Ag2Co2Ru3 (C2/m) was studied in GGA-PBEsol, where its volume equals 13.5 Å^3/atom. Ca3FeNb2O9 (P-3m1) (at 3 GPa) was studied in GGA-PBEsol, where its volume change equals -1.684 %. Within SCAN, MnP2PdZr4 (Pm) is found to have an average DOS within approximately ±0.2 eV of the Fermi level of 0.555 states/eV per atom, a spin polarization near the Fermi level of -0.09 % and a largest local magnetic moment (spin contribution) of 3.114 Bohr magnetons. Within r2SCAN meta-GGA, NiW4 (I4/m) ((001) biaxial strain, ε = -3%) is found to have an out-of-plane strain ε⊥ for the (001) orientation of 4.186 %. Within r2SCAN+D3(BJ)+SOC, CSr3 (Cmme) (external pressure of 1.5 GPa) is found to have an average DOS within approximately ±0.2 eV of the Fermi level of 0.977 states/eV per atom. Within LAK, CuAlO2 (Pna21) is found to have an average electron effective mass of 0.48 mₑ. CrNb2V (P4/mmm) was studied in AM05, where its average DOS within approximately ±0.2 eV of the Fermi level equals 1.375 states/eV per atom and its Fermi velocity averaged over the Fermi surface equals 4.039 10⁵ m/s. As measured, N2 (cubic, Pa-3) has a density of 1.03 g/cm³ (20 K). Within HSE06+D3, nitrogen (N) (R-3c) is found to have a lattice parameter a of 9.464 Å, a density ρ of 1.105 g/cm³, an avg. NN distance rNN of 1.102 Å and a min. NN distance for N of 1.102 Å. Within r2SCAN meta-GGA, As2OSr4 (I4mm) is found to have a Voigt–Reuss–Hill shear modulus of 35.71 GPa, an E_Hill of 86.97 GPa, an elastic stiffness coefficient c11 of 113.8 GPa, an elastic stiffness coefficient c12 of 18.17 GPa and an elastic stiffness coefficient c13 of 25.31 GPa. Within r2SCAN meta-GGA, Al2N5Sc2Y (C2/m) (under biaxial strain of +1% in the (001) plane, other dimensions fixed) is found to have an average electron effective mass of 0.42 mₑ. Experiment gives unstrained Ne (solid, Fm-3m) a band gap of 21.4 eV (single crystal). Within revPBE0, neon (Ne) (Im-3m) (under biaxial strain of +3% in the (001) plane, other dimensions fixed) is found to have a calculated smallest direct gap of 15.65 eV. As4Hf4IrRh3 (P-43m) was studied in GGA-PBEsol, where its formation energy from the elements equals -0.96 eV atom⁻¹.